[r2SCAN meta-GGA] CsAg2GaF6 (R-3): mean Bader atomic volume of cesium = 34.7 Å³, mean Bader atomic volume of silver = 21.3 Å³, mean Bader atomic volume of gallium = 6.5 Å³, mean Bader atomic volume of fluorine = 14.4 Å³
[r2SCAN meta-GGA] ZnPtMg3 (Pmmn, no. 59): mean Bader atomic volume of magnesium = 7.1 Å³, mean Bader atomic volume of platinum = 39.9 Å³, mean Bader atomic volume of zinc = 31.0 Å³
[r²SCAN+rVV10] C8H18N3S3V (P21, no. 4): mean Bader atomic volume of nitrogen = 10.7 Å³, mean Bader atomic volume of hydrogen = 6.3 Å³, mean Bader atomic volume of vanadium = 9.0 Å³, mean Bader atomic volume of carbon = 8.4 Å³, mean Bader atomic volume of sulfur = 29.5 Å³
[r2SCAN meta-GGA] Pd3MnHf8 (P4/mmm, no. 123): mean Bader atomic volume of hafnium = 17.8 Å³, mean Bader atomic volume of manganese = 20.2 Å³, mean Bader atomic volume of palladium = 22.2 Å³
[r2SCAN meta-GGA] Zn3Mg3La (P63/m, no. 176): mean Bader atomic volume of lanthanum = 23.5 Å³, mean Bader atomic volume of magnesium = 11.9 Å³, mean Bader atomic volume of zinc = 30.5 Å³
[r²SCAN+U] K2CuCoF6 (P4/mmm): mean Bader atomic volume of potassium = 17.5 Å³, mean Bader atomic volume of copper = 8.5 Å³, mean Bader atomic volume of cobalt = 8.8 Å³, mean Bader atomic volume of fluorine = 13.2 Å³
[r2SCAN meta-GGA] LaNiPdAl (P-3m1): mean Bader atomic volume of lanthanum = 22.8 Å³, mean Bader atomic volume of nickel = 19.8 Å³, mean Bader atomic volume of palladium = 25.0 Å³, mean Bader atomic volume of aluminum = 11.2 Å³
[r2SCAN meta-GGA] Lu2Na2B2TeO10 (P21/c, no. 14): mean Bader atomic volume of sodium = 8.6 Å³, mean Bader atomic volume of lutetium = 11.8 Å³, mean Bader atomic volume of boron = 1.5 Å³, mean Bader atomic volume of tellurium = 8.4 Å³, mean Bader atomic volume of oxygen = 14.6 Å³
[r²SCAN+rVV10] Rh2Ba6AsI3 (C2/m, no. 12): mean Bader atomic volume of barium = 29.9 Å³, mean Bader atomic volume of rhodium = 39.2 Å³, mean Bader atomic volume of arsenic = 44.7 Å³, mean Bader atomic volume of iodine = 52.9 Å³
[r²SCAN+rVV10] CdPuNa2Sb2 (Pmc21, no. 26): mean Bader atomic volume of sodium = 10.7 Å³, mean Bader atomic volume of plutonium = 25.7 Å³, mean Bader atomic volume of cadmium = 24.3 Å³, mean Bader atomic volume of antimony = 46.6 Å³
[r²SCAN+rVV10] C14H15NO3S (P21): mean Bader atomic volume of carbon = 10.5 Å³, mean Bader atomic volume of hydrogen = 6.3 Å³, mean Bader atomic volume of oxygen = 17.5 Å³, mean Bader atomic volume of nitrogen = 13.5 Å³, mean Bader atomic volume of sulfur = 5.8 Å³
[r²SCAN+U] WFe2O6 (Pnnm, no. 58): mean Bader atomic volume of iron = 7.7 Å³, mean Bader atomic volume of tungsten = 8.5 Å³, mean Bader atomic volume of oxygen = 13.0 Å³
[r2SCAN meta-GGA] Rh2TiSc (P4/mmm, no. 123): mean Bader atomic volume of scandium = 10.3 Å³, mean Bader atomic volume of titanium = 9.4 Å³, mean Bader atomic volume of rhodium = 21.6 Å³
[r2SCAN meta-GGA] Cr2PbCaO8 (P-3m1, no. 164): mean Bader atomic volume of calcium = 12.5 Å³, mean Bader atomic volume of lead = 20.7 Å³, mean Bader atomic volume of chromium = 7.1 Å³, mean Bader atomic volume of oxygen = 17.2 Å³
[r2SCAN meta-GGA] Ga7Ir2Y3 (Cmmm, no. 65): mean Bader atomic volume of yttrium = 15.9 Å³, mean Bader atomic volume of iridium = 25.8 Å³, mean Bader atomic volume of gallium = 19.0 Å³
[r2SCAN meta-GGA] HfNbB2 (Amm2): mean Bader atomic volume of hafnium = 12.7 Å³, mean Bader atomic volume of niobium = 14.4 Å³, mean Bader atomic volume of boron = 10.7 Å³
[r2SCAN meta-GGA] Cu2PS3 (Imm2, no. 44): mean Bader atomic volume of copper = 13.4 Å³, mean Bader atomic volume of phosphorus = 13.6 Å³, mean Bader atomic volume of sulfur = 21.2 Å³
[r2SCAN meta-GGA] Ga2Zn15Ba2 (R-3m, no. 166): mean Bader atomic volume of barium = 24.7 Å³, mean Bader atomic volume of zinc = 16.5 Å³, mean Bader atomic volume of gallium = 18.1 Å³
[r2SCAN meta-GGA] MgMn4P2 (Cmmm): mean Bader atomic volume of magnesium = 6.8 Å³, mean Bader atomic volume of manganese = 13.5 Å³, mean Bader atomic volume of phosphorus = 21.8 Å³
[r2SCAN meta-GGA] BaRh2Zn5 (Immm): mean Bader atomic volume of barium = 27.8 Å³, mean Bader atomic volume of rhodium = 22.3 Å³, mean Bader atomic volume of zinc = 17.6 Å³
[r2SCAN meta-GGA] V5Ti (P-1, no. 2): mean Bader atomic volume of titanium = 11.4 Å³, mean Bader atomic volume of vanadium = 14.5 Å³
[r²SCAN+rVV10] Tl2Cs3Cl9 (R-3c, no. 167): mean Bader atomic volume of cesium = 36.7 Å³, mean Bader atomic volume of thallium = 18.0 Å³, mean Bader atomic volume of chlorine = 31.0 Å³
[r2SCAN meta-GGA] Ga4Pd2Hf3 (C2/m, no. 12): mean Bader atomic volume of hafnium = 14.9 Å³, mean Bader atomic volume of palladium = 20.1 Å³, mean Bader atomic volume of gallium = 17.0 Å³
[r2SCAN meta-GGA] PbTl2Fr2 (C2/c, no. 15): mean Bader atomic volume of francium = 50.5 Å³, mean Bader atomic volume of thallium = 43.7 Å³, mean Bader atomic volume of lead = 49.5 Å³
[r2SCAN meta-GGA] SnZnBa2 (Fm-3m, no. 225): mean Bader atomic volume of barium = 30.7 Å³, mean Bader atomic volume of zinc = 34.2 Å³, mean Bader atomic volume of tin = 51.2 Å³
[r²SCAN+rVV10] CrPSe3S (C2/m): mean Bader atomic volume of chromium = 10.5 Å³, mean Bader atomic volume of phosphorus = 13.8 Å³, mean Bader atomic volume of selenium = 29.6 Å³, mean Bader atomic volume of sulfur = 24.5 Å³
[r2SCAN meta-GGA] Ce2RhIr (P21/m): mean Bader atomic volume of cerium = 19.5 Å³, mean Bader atomic volume of rhodium = 22.6 Å³, mean Bader atomic volume of iridium = 25.2 Å³
[r2SCAN meta-GGA] In2Ba3 (P43212, no. 96): mean Bader atomic volume of barium = 35.2 Å³, mean Bader atomic volume of indium = 52.7 Å³
[r2SCAN meta-GGA] Ga2Au3Ca3 (Cmcm, no. 63): mean Bader atomic volume of calcium = 14.6 Å³, mean Bader atomic volume of gold = 32.5 Å³, mean Bader atomic volume of gallium = 19.9 Å³
[r2SCAN meta-GGA] Sn3AlCo2Y2 (Cm, no. 8): mean Bader atomic volume of yttrium = 16.1 Å³, mean Bader atomic volume of cobalt = 18.8 Å³, mean Bader atomic volume of aluminum = 12.8 Å³, mean Bader atomic volume of tin = 24.7 Å³
[r²SCAN+U] UK2Cl5 (Pnma, no. 62): mean Bader atomic volume of potassium = 21.0 Å³, mean Bader atomic volume of uranium = 21.4 Å³, mean Bader atomic volume of chlorine = 32.5 Å³
[r2SCAN meta-GGA] Mn2Co3Zn (Cmmm): mean Bader atomic volume of manganese = 11.0 Å³, mean Bader atomic volume of cobalt = 12.6 Å³, mean Bader atomic volume of zinc = 11.7 Å³